Calculated properties

amorphous mixed oxide of indium, gallium and zinc in the atomic proportions 1:3:2, hydroxyl's O at interstitial H (charge +1)
functional: r2SCAN with a full core hole
remark: such values missed their lab check; a learned potential made the glass; some sites include a lasting rearrangement of the glass
shift of the onset of the O K-edge absorption (relative to the same atom without the defect, mean over the 4 sites where it's bonded to 1 In, 1 Ga and 1 Zn): 1.65 eV
shift of the onset of the O K-edge absorption (relative to the same atom without the defect, mean over the 3 sites where it's bonded to 1 In and 1 Zn): 1.86 eV
shift of the onset of the O K-edge absorption (relative to the same atom without the defect, mean over the 5 sites where it's bonded to 1 In and 2 Zn): 1.94 eV
shift of the centroid of the O K-edge absorption (relative to the same atom without the defect, mean over 35 sites): 0.86 eV
shift of the centroid of the O K-edge absorption (relative to the same atom without the defect, lowest of 35 sites): 0.35 eV
shift of the centroid of the O K-edge absorption (relative to the same atom without the defect, highest of 35 sites): 1.40 eV

the reaction CH3CH2CH2* → CH3CHCH2* + H* on Al/Ru-terminated RuAl(110)
functional: rev-vdW-DF2
remark: not checked against measurements
reaction energy (each species adsorbed separately): -0.48 eV

gas-phase ligand-exchange reaction In(C2H5)2Cl + Zn(C2H5)2 → In(C2H5)3 + Zn(C2H5)Cl
functional: CCSD(T)//ωB97X-D3(BJ)
remark: not checked against measurements
reaction enthalpy at 298 K: 5.1 kJ/mol

Re-doped In2O3 (Ia-3, 9.5×10²⁰ cm⁻³, 3.12% of In sites substituted), periodic array of neutral dopants, site beside 6 O, at the undoped r2SCAN lattice, site symmetry -3, no spin-orbit coupling
functional: HSE06 on r2SCAN geometries
remark: not checked against measurements
Fermi level above the conduction band edge (undoped host with as many electrons in rigid bands): 1.201 eV
density of states at the Fermi level (undoped host with as many electrons in rigid bands): 1.5e+21 per eV per cm³

MgO, Zn_Mg, charge +1, spin 1/2, about D2h symmetry, nucleus: Mg with 6 O at 2.07 to 2.13 Å, 2.13 Å from the atom with the most spin, mean of 4 alike
functional: r2SCAN on HSE06 geometries
remark: the isotropic part lacks core polarization
isotropic ²⁵Mg hyperfine coupling a: 0.96 MHz
axial ²⁵Mg hyperfine coupling b (A∥ = a + 2b): 0.05 MHz

Si(GeH3)3–GeH3 + H3O⁺(aq) (Si–Ge acid hydrolysis, SiGe cluster model), 3 further explicit waters, etchant at 1 mol/L, direct path with no adduct
functional: ωB97M-V/SMD//B3LYP-D4
remark: this method missed its lab check; probably too high, as the hydronium must stay beside the bond
electronic energy of the reactant complex relative to the separated reactants: -27.7 kJ/mol
electronic energy of the transition state relative to the separated reactants (Si-O forms, Si-Ge breaks and 2 H transfers): 125.3 kJ/mol
electronic energy of the product complex relative to the separated reactants: -46.0 kJ/mol

Pt2Al3 in P-3m1, self-supporting film (orientation (10-10), thickness 1.17 nm), 10 atomic layers, both faces Al-terminated
functional: r²SCAN
relaxed interlayer spacing (layers 1 and 2 from the top): 1.190 Å
relaxed interlayer spacing (layers 2 and 3 from the top): 1.211 Å
relaxed interlayer spacing (layers 3 and 4 from the top): 1.151 Å

CuAu-ordered GaAlAs2 in P-4m2, Sr_Ga, an ordered alloy
functional: r2SCAN with HSE06 band edges
remark: a further charge may be stable; this method missed its lab check
highest stable charge: 0.00 e
lowest stable charge: -1 e

α-Al2O3 in R-3c, Mg_Al–Ge_Al complex, charge +1, spin 1/2, about C1 symmetry, nucleus: O with 4 Al at 1.84 to 2.06 Å, 2.73 Å from the atom with the most spin
functional: HSE
remark: HSE06, which gave the structure, may spread the hole too far
principal ¹⁷O hyperfine value (smallest in size): 5.24 MHz
principal ¹⁷O hyperfine value (middle in size): 5.33 MHz
principal ¹⁷O hyperfine value (largest in size): -18.5 MHz
core-polarization part of the isotropic ¹⁷O hyperfine coupling: 6.42 MHz

diamond (C), C_i, net spin 1 μB at charge -1 and 0 μB at charge -2, in a metastable form at charge -1
functional: DD-r2SCAN
remark: such barriers missed their lab check, and real ones can be far lower
classical capture barrier from the configuration-coordinate curves (electron capture at charge -1): 0.39 eV
Marcus capture barrier (electron capture at charge -1): 0.36 eV

bare Rh(111), ordered monolayer of the phosphonic acid C18H39O3P (R-PO(OH)2 → RPO3H* + ½ H2, R = octadecyl)
functional: optB88-vdW on rev-vdW-DF2 geometries
remark: this kind of calculation missed its lab check
packing density with the lowest energy per molecule (out of 3.22, 4.02 and 4.6): 4.60 molecules/nm²

ZnTe, Ge_Zn, net spin 1 μB at charge +1 and 0 μB at charge 0
functional: HISS
remark: this method missed its lab check
transition level above valence band (+1/0): 1.00 eV
transition level below conduction band (+1/0): 1.63 eV

amorphous In-Ga oxide (In:Ga = 2:1), In atom (bonded to 6 O; to 7 O without the defect; 2.43 Å from the defect) at an O vacancy holding one H (charge +1; as H on metal; the missing O was bonded to 2 In and 2 Ga; nearest metals Ga at 1.8 Å, In at 2.2 Å, Ga at 2.3 Å, In at 2.4 Å and Ga at 3.4 Å)
functional: LAK on r2SCAN geometries
remark: such values missed their lab check, which had only other elements; a learned potential made the glass; the structure isn't a minimum in HSE06
quadrupole coupling C_Q of ¹¹⁵In: -271 MHz

4H-SiC, P_Si–Ga_Si complex, 4H polytype, charge 0, on the Si site with 4 C at 1.89 to 1.90 Å and the Si site with 4 C at 1.88 to 1.89 Å, atom: Ga with 4 C at 1.99 to 2.03 Å, part of the defect
functional: PBEsol ΔSCF on r2SCAN geometries
remark: such values missed their lab check, which had only other elements
core-level Ga 2p binding-energy shift (relative to Ga on Si's site at charge -1): 0.46 eV

clean Mo(110), gain peak (mostly the scissor of CH2 bonded to three Mo) in the infrared difference spectrum (after less before, reacting groups only, field normal to the surface, 20 cm-1 line width) of the step Me* → CH2* + H* (earlier: Me is adsorbed alone), 1.1 nm² cell
functional: r2SCAN+rVV10
remark: such values missed their lab check in r2SCAN+rVV10; the product may have lower forms
harmonic wavenumber: 1408 cm-1

unsupported 6-cation-layer ZrO2 (-111) slab cleaved from the monoclinic P21/c phase, bare, doped with 2 Lu for Zr and 1 O vacancy per 44 Å² cell, dopants in the middle layers
functional: one-shot HSE06 on r2SCAN+rVV10 orbitals and geometries
remark: not checked against measurements; the k-mesh can miss a band edge; 4f levels left out
ionisation energy (face with the higher vacuum level): 7.59 eV
ionisation energy (face with the lower vacuum level): 7.55 eV
electron affinity (face with the higher vacuum level): 2.61 eV
electron affinity (face with the lower vacuum level): 2.56 eV
calculated band gap (counting any surface states): 4.99 eV

low-cristobalite SiO2(101) with 4.9 F per nm², etch step (*O)2SiF2 + Cl(g) → (*O)SiClF2 + *O• (Cl• breaking the Si-O back bond, from the Si side; once the site has reacted with 1 HF), 1.63 nm² cell
functional: r2SCAN+rVV10
remark: this method missed its lab check on barriers; semilocal DFT tends to lower or remove radicals' barriers
activation barrier (from the adsorbed state): 1.46 eV
reverse barrier: 0.36 eV
overall barrier (largest rise from any state to a later one): 1.46 eV

wurtzite GaN in P63mc, As on N's site next to Mg on Ga's site, charge 0, spin 1/2, about C3v symmetry, nucleus: Ga with 4 N at 1.91 to 1.96 Å, 3.7 Å from the atom with the most spin, mean of 6 alike
functional: PBEsol on HSE06 geometries
quadrupole coupling eQVzz/h of ⁶⁹Ga: -11.2 MHz
net spin on the atom (in its Voronoi cell): 0.000 electrons

α-AlF3(01-12) at its fivefold site, reaction Al(tfac)2* + F* + Htfac(g) → Al(tfac)3* + HF(g) (tfac = trifluoroacetylacetonate) at a top Al atom (originally bonded to 5 F), 1.92 nm² cell
functional: HSE06-D3(BJ)//r2SCAN+rVV10
remark: not checked against measurements; a state may be metastable; crowded by its periodic images
reaction energy of the ligand's uptake: 1.23 eV

Ru2Al3 in I4/mmm, Pt_Al, the lowest of the inequivalent sites
functional: RPBE on r2SCAN geometries
remark: not checked against measurements
solution energy (against bulk Pt and bulk Al): 1.32 eV

HfO2 in Pca21, Zr_Hf–Ta_Hf complex, charge -1, spin 1, about C1 symmetry, nucleus: Ta with 7 O at 2.12 to 2.30 Å, part of the defect and with the most spin
functional: HSE
remark: transition-metal guests' couplings missed their lab check; much of the isotropic part may be the PAW potential's error; the PAW potential made test molecules' isotropic parts too large; the electron may be partly the host's own; the orbital term is left out, and may be large; the isotropic part lacks core polarization; in a test radical the isotropic part was over 25% off the all-electron value
isotropic ¹⁸¹Ta hyperfine coupling a: -446 MHz

reaction ZrCp2Cl2* + H* → ZrCp2Cl* + HCl* on Al-terminated D023-ZrAl3(110)
functional: rev-vdW-DF2
remark: this method missed its lab check; the path's real top is probably higher; only an estimate, as no saddle converged
activation barrier from the separately adsorbed reactants: 1.63 eV

AuAl2 in Fm-3m, migration of the bromine interstitial
functional: RPBE + harmonic transition-state theory on rescaled r2SCAN geometries and vibrations
remark: not checked against measurements; the lowest interstitial has a host atom off its site, which may take a high barrier to reach; in the undisturbed crystal it would dissolve less, bind to vacancies much more strongly and perhaps move faster; the barrier differs much at the rougher settings that chose the path; most of the impurity would be trapped at vacancies, so a measured diffusivity would be lower; reaching this path from the most stable site may cost more
log10 of the diffusivity in m²/s (100 °C): -14.2
log10 of the diffusivity in m²/s (400 °C): -11.1
log10 of the diffusivity in m²/s (800 °C): -9.7
activation energy of diffusion (Arrhenius slope at 400 °C): 0.51 eV
log10 of the diffusion prefactor D0 in m²/s (400 °C): -7.3

reaction Ni(tmeda)Cl2* → NiCl2* + tmeda* on Al/Ni-terminated NiAl(110) precovered with 5.5 C2H5 per nm², 1.64 nm² cell, tmeda: tetramethylethylenediamine
functional: harmonic transition-state theory on RPBE//rev-vdW-DF2
remark: the layer has a lower arrangement that the search missed; the search may have missed a lower arrangement of the layer; DFT didn't follow the whole path; may be too fast, as any rise to the separated fragments isn't counted; may be bound too weakly, as this method favours another spin; the reactant is unbound in this method, so this means little
log10 of the forward rate constant in s⁻¹ (200 °C): 8.1
log10 of the forward rate constant in s⁻¹ (300 °C): 9.1
log10 of the forward rate constant in s⁻¹ (400 °C): 9.7